Mo3W2V3 (space group No. 71), (010) facet, 10.9 Å thick film by DFT-PBEsol -> vacuum work function 4.76 eV
fluorite-type PtAl2 (space group Fm-3m), Ir substituting for Pt, 1 in 8 by DFT-r2SCAN -> unit-cell parameter a 5.899 Å, mean dopant–neighbour distance over the 8 closest atoms 2.526 Å, volume change per atom -0.279 %
Au4Ti (space group No. 12), Bi_{Ti}, 1 out of 6 by DFT-HSE06 (remark: doubtful: it includes the strain energy of another functional's geometry) -> substitution energy 2.23 eV
Cd2SeTe (space group Pmn21), (010) surface, 8.9 Å film by DFT (LDA) (remark: doubtful: it includes the strain energy of another functional's geometry) -> surface formation energy 0.35 J/m2
Cu2CaGe (space group No. 194), B_{i}^{0}, 32-atom cell, μ_i = μ_i(pure element) by DFT-PBEsol -> defect formation energy 1.47 eV
RbAgInCl6 (space group C2), (100) surface, 13.8 Å film by DFT-PBEsol -> valence band maximum below the vacuum level 6.24 eV
ZnAg2SiTe4 (space group No. 42) by SevenNet-l3i5 (machine-learned potential) -> mean atomic volume 30.8 A^3/atom
Ga4Ti2Dy (space group No. 139), V_{Ti}^{0}, 28-atom cell, μ_i = μ_i(pure element) by DFT-PBEsol -> defect formation energy 2.12 eV